First-principles data

Crystal; Space group; System; Functional; Remark; ΔE_f [eV]
CoNi₂Si₆; P3̄m1, no. 164; neutral nickel antisite on the silicon site (Ni_Si) (next to 1 Co and 3 Ni), 36 atoms per supercell, pure elements as reference; DFT-PBE; doubtful: it includes the strain energy of another functional's geometry; 0.24
ordered Hg₀.₂₅Zn₀.₇₅S; P4̄m2, no. 115; neutral zinc vacancy (V_Zn) (site 1 of 2), 32-atom supercell, +1.2% in-plane biaxial strain, (001)-oriented in the ordered crystal's frame, pure-element reservoirs; PBEsol+D3(BJ); doubtful: it includes the strain energy of another functional's geometry; 3.83
ordered MgS₀.₂₅Se₀.₅Te₀.₂₅; Cm, no. 8; neutral interstitial lithium (Liᵢ), 32 atoms per supercell, pure elements as reference; DFT (LDA); doubtful: it includes the strain energy of another functional's geometry; 0.21
TaSnS₂; P6₃/mmc, no. 194; neutral tin vacancy (V_Sn), 32 atoms per supercell, pure elements as reference; DFT (r2SCAN); doubtful: it includes the strain energy of another functional's geometry; 0.55
Ba2ZrTiO6; Pmm2; neutral Zr-on-Ti antisite, 40-atom cell, from the pure elements; MACE-MPA-0+D3(BJ) (machine-learned potential); -; -0.69
ordered Ge₀.₅Si₂Sn₀.₅C₂; Cm, no. 8; neutral germanium antisite on the carbon site (Ge_C) (site 3 of 4), 30 atoms per supercell, pure elements as reference; PBE+D3(BJ); doubtful: it includes the strain energy of another functional's geometry; 3.73
TlGeI3; Cmcm; neutral Ge-on-I antisite (site 2 of 2), 30-atom cell, from the pure elements; DFT-PBEsol; doubtful: it includes the strain energy of another functional's geometry; 3.36
Hf₂ZrS₄Te₂; -; neutral tellurium antisite on the hafnium site (Te_Hf) in a sheet, 36 atoms per supercell, pure elements as reference; PBE+rVV10L; doubtful: it includes the strain energy of another functional's geometry; 4.28
ordered AlAs₀.₇₅Sb₀.₂₅; P3m1, no. 156; neutral arsenic vacancy (V_As) (site 3 of 3), 32 atoms per supercell, pure elements as reference; DFT-PBE; doubtful: it includes the strain energy of another functional's geometry; 3.21
La₂O₃; P6/mmm, no. 191; neutral oxygen vacancy (V_O), 30-atom cell, O-rich growth conditions; MACE-MPA-0 (machine-learned potential); -; 4.27
ordered InAs₀.₅Sb₀.₅; P3m1, no. 156; neutral arsenic antisite on the antimony site (As_Sb), 36 atoms per supercell, pure elements as reference; DFT (LDA); doubtful: it includes the strain energy of another functional's geometry; -0.10
Pt10Tl2AsP; Pmmm; neutral P-on-Pt antisite (site 4 of 5), 28-atom cell, from the pure elements; MACE-MPA-0 (machine-learned potential); -; 1.07